DFT results

Compound	Case	Functional	Remark	Binding energy E_b of the tantalum 4f7/2 level with respect to the vacuum level of the surface without adsorbates (calibrated to one measured line) [eV]
α-cristobalite SiO2(101) with 4.9 single silanols per nm²	Ta atom (in a molecule with no bond to the surface; bonded to 5 N) of intact adsorbed Ta(NMe2)5, coverage 0.61 per nm²	HSE06 ΔSCF on r²SCAN+rVV10 geometries	its lab check passed, but had no case like this; its calibration, in a metal, may not carry over; at best metastable, as a reacted form is lower; less sure for a transition metal in a compound	29.39